Calculations on Ge on Al's site next to a vacancy of N in wurtzite AlN in P63mc (charge -3, spin 1/2, about Cs symmetry, nucleus: Al with 4 N at 1.81 to 1.94 Å, 3.27 Å from the atom with the most spin, mean of 2 alike) with DFT-HSE06 (remark: the isotropic part lacks core polarization) yield a ²⁷Al principal hyperfine constant Aii (smallest in magnitude) of -4.07 MHz, a ²⁷Al principal hyperfine constant Aii (middle in magnitude) of -4.56 MHz and a principal ²⁷Al hyperfine coupling of largest magnitude of -4.90 MHz.
Calculations on Va_O-H_i in θ-Al2O3 (charge 0, spin 1/2, on the O site with 3 Al at a mean 1.79 Å, about Cs symmetry, nucleus: Al with 6 O at 1.85 to 2.00 Å, 3.25 Å from the atom with the most spin, mean of 2 alike) with DFT-HSE06 (remark: this charge is never the stable one; the isotropic part lacks core polarization) yield a ²⁷Al principal hyperfine constant Aii (smallest in magnitude) of 16.1 MHz, a ²⁷Al principal hyperfine constant Aii (middle in magnitude) of 16.1 MHz and a principal ²⁷Al hyperfine coupling of largest magnitude of 19.6 MHz.